Simulation summary

1. MgCd₂SeSTe [Cm], +3% biaxial strain in (001), no Poisson relaxation: DFT-r2SCAN (remark: without LO-TO splitting) top zone-centre optical mode 296 1/cm
2. Ba₄Au [Pm-3m]: DFT-r2SCAN (remark: without LO-TO splitting) top zone-centre optical mode 97 1/cm